Calculated properties

crystal, space group, theory, result
BaHg2P2, No. 141, r²SCAN, density 6.51 g/cm³; energy above competing phases 28 meV/atom; cohesive energy 2.52 eV/atom
BiMg2O2(AsO4), No. 63, r²SCAN, net moment 0.00 μB/atom
Pb2ZnF6, No. 41, r2SCAN+rVV10, energy of formation -2.61 eV/atom
Na3Tl3Pb2F10, No. 12, HSE06, calculated band gap 3.82 eV